First-principles data

| Compound | Case | Theory | Remark | Mean effective coordination number of Lu | Mean bond length of Lu [Å] | Mean Bader charge of Lu [e] | Shortest distance from Lu to Lu [Å] | Shortest distance from Lu to O vacancy [Å] | Mean change in the bond vectors far from the dopants [Å] |
|---|---|---|---|---|---|---|---|---|---|
| Pca2_1 Hf$_{0.5}$Zr$_{0.5}$O$_{2}$ (001) slab in vacuum (6 cation layers) | polar axis c, Hf and Zr in alternating planes, 1×2 cell, with 2 OH⁻ on the positive face and 2 H⁺ on the negative face, doped with 2 Lu for Hf and 1 O vacancy per 53 Å² cell, dopants in the outermost cation layer at the positive face | r2SCAN+rVV10 | not checked against measurements; includes a lasting rearrangement of the host | 5.65 | 2.203 | 2.13 | 3.63 | 1.97 | 0.01 |